Simulation summary

Q: What does scalar-relativistic r2SCAN give for an isolated pair of neutral Mo and In atoms (lowest electronic state found, spin-unrestricted)?
A: The expectation value of S² (0.8 Å apart) is 0.77, the expectation value of S² (0.9 Å apart) is 0.77, the expectation value of S² (1 Å apart) is 0.76, the expectation value of S² (1.1 Å apart) is 0.76, the expectation value of S² (1.2 Å apart) is 0.77 and the expectation value of S² (1.3 Å apart) is 0.78.

Task: estimate the scalar-relativistic r2SCAN result for a two-atom system of uncharged S and Ga in free space (unrestricted formalism, lowest electronic state obtained).
Answer: expectation value of S² (1.8 Å apart) 0.76 and expectation value of S² (2 Å apart) 0.76